Calculated properties

formula & space group & case & method & remark & result \\
\hline
α-cristobalite SiO$_{2}$(101) surface with 4.9 single silanol groups/nm² & - & reaction O-Zr(NEtMe)3* + NH2 → O-Zr(NEtMe)2(NMeCHMe)* + NH3 (hydrogen abstraction by a radical; following O-H* + Zr(NEtMe)4 → O-Zr(NEtMe)3* + HNEtMe; the grafted Zr is bonded to one O and one OH of the surface), A$_{cell}$ = 1.63 nm² & transition-state theory on RPBE//r²SCAN+rVV10 & not checked against measurements; depends by tenths of an eV on whether the radical is hydrogen-bonded; depends on whether the radical takes a hydrogen bond; the saddle may be that of another motion & common logarithm of the reaction rate in s⁻¹ per open site under 1 Torr of reactant gas at 100 °C 4.6; common logarithm of the reaction rate in s⁻¹ per open site under 1 Torr of reactant gas at 200 °C 4.3; common logarithm of the reaction rate in s⁻¹ per open site under 1 Torr of reactant gas at 300 °C 4.2; common logarithm of the reaction rate in s⁻¹ per open site under 1 Torr of reactant gas at 400 °C 4.2 \\
Si$_{3}$H$_{8}$/C$_{6}$H$_{6}$-covered tetragonal MoSi$_{2}$(112) (Si-terminated, 1.8 C$_{6}$H$_{6}$/nm²) & - & slab cell with a surface area of 1.65 nm² & RPBE//rev-vdW-DF2 & the same calculation in rev-vdW-DF2 missed its lab check on clean surfaces; the clean surface's cell may differ in width & ΔE$_{ads}$ relative to the clean surface (positive = weaker adsorption) 0.10 eV \\
amorphous indium-zinc oxide (1:5 In:Zn) & - & O atom (bonded to 4 Zn; 2.92 Å from the defect) at interstitial H (charge -1; as a hydroxyl; nearest metals Zn at 2.4 Å, Zn at 2.4 Å, Zn at 2.7 Å, Zn at 2.7 Å and Zn at 3.0 Å) & HSE06 on r²SCAN geometries & such values missed their lab check; a learned potential made the glass; it may ionize in a larger cell; metals trap two of the electrons, and in HSE06 such forms are almost never as stable as charge +1; includes a lasting rearrangement of the glass & C_Q(¹⁷O) -2.39 MHz \\
amorphous indium gallium zinc oxide with an atomic ratio of In:Ga:Zn = 2:1:1 & - & O atom (bonded to 3 In and 1 Zn; 3.12 Å from the defect) at interstitial H (charge +1; as a hydroxyl; nearest metals Zn at 2.5 Å, In at 2.6 Å, Zn at 2.7 Å, Ga at 2.9 Å and Zn at 2.9 Å) & HSE06 on r²SCAN geometries & such values missed their lab check; a learned potential made the glass; includes a lasting rearrangement of the glass & C_Q(¹⁷O) 2.87 MHz \\
TiN(111), with a full layer of NH in the places of the next N & - & band of the symmetric Mo-O stretch of O bonded to Mo (one mode per cell) at the reacting site after the step N-H* + MoO2Cl2 → N-MoO2Cl* + HCl, 0.9 nm² cell & rev-vdW-DF2 & such values missed their lab check in r2SCAN+rVV10; an idealized termination; the product may have lower forms & wave number (harmonic) 929 cm^-1 \\
zircon (O$_{4}$SiZr) & - & complex formed by a vacancy on the O sublattice and an Al substitutional on Si, charge +2, spin 1/2, about C1 symmetry, nucleus: O with 2 Zr at 2.18 to 2.24 Å and 1 O at 2.45 Å, with the most spin & HSE06 hybrid DFT & - & p-orbital spin population in the atom's PAW sphere 0.725 electrons \\
monoclinic HfO$_{2}$ & P2$_{1}$/c, monoclinic & Sc substitutional on Hf, charge +1, spin 1, about C1 symmetry, nucleus: O with 3 Hf at 2.05 to 2.20 Å, 4.03 Å from the atom with the most spin & HSE06 hybrid DFT & a lower, rearranged state exists & principal component of A(¹⁷O) with the smallest absolute value -0.85 MHz; intermediate-magnitude principal value of the ¹⁷O hyperfine tensor -1.18 MHz; principal component of A(¹⁷O) with the largest absolute value -26.9 MHz; core-polarisation term of the isotropic ¹⁷O HFCC 7.25 MHz \\
F-terminated wurtzite ZnO(10$\bar{1}$0) with 11.9 F/nm² & - & ligand transfer F* + MoO2Cl2 → Cl* + MoO2FCl, which hands Cl to a top Zn atom (originally bonded to 4 F and 1 O), 1.34 nm² slab cell & r²SCAN+rVV10 & this method missed its lab check on barriers; a lower path may exist; other bonds change too; the surface is metastable, as it has a lower form & barrier height measured from the adsorbed state 0.41 eV; apparent activation barrier relative to the separated reactants -0.55 eV; E$_{a}$,rev (from the adsorbed products) 0.01 eV \\